Simulation summary

Task: estimate the r2SCAN+rVV10 result for Cl adsorbed on clean Au(111), coverage 10.3 nm⁻² (0.87 nm² surface cell) (remark: a rebuilt layer, which a real surface needn't reach; from a provisional projection).
Answer: mean Cl-Au ICOHP (added Cl bonded to 2 Au) -1.59 eV and mean Cl-Au bond order ICOBI (added Cl bonded to 2 Au) 0.26